Simulation summary

DFT (PBE) run on CeO2 (001) surface (I4_1/amd), 5.9 Å film finished: electron affinity = 3.5 eV [expt.: CeO2 (Fm-3m): electron affinity 4 eV (from conduction band minimum versus vacuum)]
PBE+D3(BJ) run on KO3Br (R3m), (11-20) surface, 6.0 Å film finished: ionization energy = 6.8 eV